Relaxed structures from a DFT study of Sn on Mg's site in MgZnO2 (Pmc21)

They can include metastable forms and reference structures, such as a clean host or a free molecule. Learned potentials proposed many of the starting structures, and made any amorphous part.

A periodic cell (Mg15O32SnZn16, charge +2), relaxed in DD-RSH-CAM with forces of up to 0.11 eV/Å left:
64
Lattice="-6.5291 5.614 5.1527 -6.5291 5.614 -5.1527 -6.5291 -5.614 5.1527" pbc="T T T"
Mg -9.787 4.67 -2.578
Mg -6.526 4.623 -2.497
O -8.169 3.75 -1.995
O -4.883 3.75 -1.995
O -9.799 6.534 -1.968
Sn -13.055 0.936 0.04
Mg -9.722 0.933 -0.014
Mg -3.33 0.933 -0.014
Mg -6.526 0.961 0.003
Zn -8.161 3.742 -0.006
Zn -4.891 3.742 -0.006
Zn -11.406 3.847 -0.028
Mg -13.055 6.563 0.009
Mg -9.791 6.552 0.002
Zn -11.338 9.288 -0.026
O -11.427 1.852 0.581
O -8.154 1.87 0.595
O -4.898 1.87 0.595
O -13.055 4.678 0.609
O -9.784 4.693 0.611
O -6.526 4.717 0.572
O -11.418 7.458 0.595
O -13.055 10.311 0.622
Mg -6.526 4.611 2.519
Mg -9.794 -0.943 2.574
Mg -6.526 -0.935 2.567
Zn -8.142 1.864 2.58
Zn -4.91 1.864 2.58
Mg -13.055 4.675 2.586
Mg -9.783 4.672 2.576
Zn -14.68 7.475 2.586
Zn -11.43 7.475 2.586
Zn -14.73 1.897 2.688
Zn -11.38 1.897 2.688
O -13.055 0.926 3.086
O -8.154 -1.864 3.16
O -4.899 -1.864 3.16
O -9.782 0.92 3.185
O -6.526 0.917 3.198
O -14.694 3.769 3.161
O -11.416 3.769 3.161
O -8.149 3.765 3.168
O -4.903 3.765 3.168
O -16.337 6.537 3.186
O -13.055 6.535 3.188
O -9.773 6.538 3.186
Zn -8.175 -1.767 5.125
Mg -13.055 0.953 5.103
Zn -8.243 3.674 5.127
Mg -9.79 0.938 5.155
Zn -14.673 3.769 5.154
Zn -11.438 3.769 5.154
O -8.154 -3.762 5.733
O -8.162 1.844 5.747
O -14.677 1.86 5.708
O -11.434 1.86 5.707
O -9.797 -0.921 5.764
O -16.327 4.702 5.757
O -13.055 4.708 5.759
O -9.784 4.701 5.757
Mg -9.798 -0.942 7.729
Zn -14.76 1.913 7.664
Zn -11.35 1.913 7.664
O -13.055 0.912 8.385

A periodic cell (Mg15O32SnZn16, charge +1, net moment 1 μB), relaxed in DD-RSH-CAM with forces of up to 0.13 eV/Å left:
64
Lattice="-6.5291 5.614 5.1527 -6.5291 5.614 -5.1527 -6.5291 -5.614 5.1527" pbc="T T T"
Mg -6.526 4.638 -2.503
O -8.172 3.747 -1.997
O -4.88 3.747 -1.997
O -9.797 6.531 -1.973
Mg -9.737 0.938 -0.02
Mg -3.314 0.938 -0.02
Mg -6.526 0.955 -0.012
Zn -8.172 3.735 -0.013
Zn -4.88 3.735 -0.013
Zn -11.41 3.815 -0.026
Mg -9.791 6.554 -0.01
Zn -11.374 9.313 -0.025
O -11.375 1.886 0.603
O -8.147 1.859 0.58
O -4.904 1.859 0.58
O -13.055 4.699 0.593
O -9.783 4.701 0.601
O -6.526 4.689 0.552
O -11.415 7.459 0.575
O -13.055 10.257 0.642
Mg -6.526 4.611 2.502
Mg -9.798 -0.941 2.561
Mg -6.526 -0.942 2.564
Mg -3.254 -0.941 2.561
Zn -8.152 1.858 2.567
Zn -4.9 1.858 2.566
Mg -13.055 4.674 2.565
Mg -9.785 4.672 2.565
Zn -14.68 7.48 2.564
Zn -11.431 7.48 2.564
Zn -14.711 1.89 2.653
Zn -11.399 1.89 2.653
O -8.163 -1.855 3.145
O -4.889 -1.855 3.145
O -8.154 3.754 3.149
O -4.899 3.754 3.149
O -13.055 0.924 3.156
O -9.784 0.917 3.18
O -6.526 0.917 3.181
O -14.69 3.774 3.156
O -11.42 3.774 3.156
O -16.325 6.54 3.173
O -13.055 6.535 3.174
O -9.785 6.54 3.172
Sn -6.528 -4.671 5.142
Zn -8.172 -1.799 5.126
Mg -13.055 0.949 5.146
Mg -9.79 0.94 5.142
Mg -6.526 0.958 5.146
Zn -8.207 3.699 5.128
Zn -14.676 3.768 5.142
Zn -11.434 3.768 5.142
O -8.166 1.845 5.728
O -14.691 1.869 5.691
O -11.419 1.87 5.691
O -16.323 4.698 5.744
O -9.787 4.698 5.744
O -8.206 -3.727 5.756
O -9.798 -0.912 5.754
O -13.055 4.707 5.753
Mg -9.796 -0.943 7.718
Zn -14.744 1.904 7.659
Zn -11.366 1.904 7.659
O -13.055 0.913 8.245

A periodic cell (Mg15O32SnZn16), relaxed in DD-RSH-CAM with forces of up to 0.14 eV/Å left:
64
Lattice="-6.5291 5.614 5.1527 -6.5291 5.614 -5.1527 -6.5291 -5.614 5.1527" pbc="T T T"
Mg -6.525 4.668 -2.37
O -8.2 3.735 -2.001
O -4.852 3.733 -1.999
O -9.826 6.517 -1.977
Mg -9.796 0.955 0.008
Mg -6.526 0.953 -0.002
Mg -3.256 0.955 0.009
Zn -8.209 3.702 -0.029
Zn -4.844 3.702 -0.028
Zn -11.42 3.761 0.009
Mg -9.838 6.549 -0.029
Zn -11.422 9.341 0.011
O -6.527 4.558 0.433
O -8.168 1.834 0.587
O -4.884 1.834 0.587
O -13.056 4.696 0.592
O -9.795 4.696 0.613
O -11.445 7.465 0.582
O -11.402 1.884 0.739
O -13.056 10.254 0.795
Mg -6.525 4.622 2.408
Mg -6.526 -0.958 2.582
Mg -9.783 -0.948 2.558
Mg -3.27 -0.948 2.558
Zn -8.15 1.87 2.572
Zn -4.901 1.87 2.573
Mg -13.055 4.684 2.563
Mg -9.768 4.685 2.582
Zn -14.692 7.473 2.572
Zn -11.418 7.473 2.572
Zn -14.686 1.879 2.763
Zn -11.424 1.878 2.763
O -14.697 3.811 3.148
O -11.414 3.81 3.148
O -8.161 -1.871 3.167
O -4.892 -1.871 3.167
O -9.755 0.903 3.175
O -6.526 0.912 3.175
O -8.131 3.764 3.16
O -4.921 3.764 3.161
O -13.055 6.543 3.182
O -16.346 6.555 3.186
O -9.765 6.554 3.187
O -13.056 0.936 3.306
Sn -6.526 -4.697 5.062
Mg -9.744 0.934 5.123
Mg -6.526 0.943 5.137
Zn -14.698 3.808 5.125
Zn -11.412 3.808 5.125
Zn -8.162 -1.853 5.161
Zn -8.159 3.727 5.162
Mg -13.054 0.953 5.365
O -14.796 1.929 5.592
O -11.313 1.929 5.592
O -8.137 1.85 5.734
O -16.347 4.714 5.747
O -9.762 4.714 5.747
O -9.786 -0.918 5.766
O -13.055 4.707 5.769
O -8.179 -3.73 5.892
O -13.056 0.93 7.421
Zn -14.724 1.899 7.591
Zn -11.388 1.899 7.591
Mg -9.814 -0.928 7.734
